Calculated properties

bulk LaCl3 (P63/m), etch reaction LaCl3(s) + 2 pyridine(g) → LaCl3(py)2(g) (py = pyridine) by rev-vdW-DF2//r2SCAN+rVV10 (remark: only r2SCAN+rVV10 has a lab check's verdict) -> overall reaction energy per atom removed 0.83 eV
HfF4 in its bulk form (C2/c), etch reaction HfF4(s) + HCl(g) → HfF3Cl(g) + HF(g) by RPBE//r2SCAN+rVV10 (remark: only r2SCAN+rVV10 has a lab check's verdict) -> overall reaction energy per atom removed 0.69 eV
In2O3 in its bulk form (Ia-3), etch reaction 1/2 In2O3(s) + 3 CH3OH(g) → In(OCH3)3(g) + 1.5 H2O(g) by rev-vdW-DF2//r2SCAN+rVV10 (remark: only r2SCAN+rVV10 has a lab check's verdict) -> overall reaction energy per atom removed 2.35 eV
chlorinated m-HfO2(-111) with 9.2 Cl/nm², reaction Hf* + 4 Cl* + 2 Hacac(g) → Hf vacancy + HfCl2(acac)2(g) + 2 HCl(g) at a top Hf atom (originally bonded to 4 O and 3 Cl), 1.31 nm² cell by HSE06-D3(BJ)//r2SCAN+rVV10 (remark: r2SCAN+rVV10 missed its lab check on which materials etch; includes the strain of a crowded layer; may include a rearrangement of the surface) -> overall reaction energy per atom removed 1.03 eV